Computed values

## H|Ge1Si1|H at +0.5% strain with 9×10¹² holes per cm²
Quantum ESPRESSO (PBE, charged gate) results
bandgap Stark shift: 22 meV
VG: -0.696 V
gate-stack CET: 1.72 nm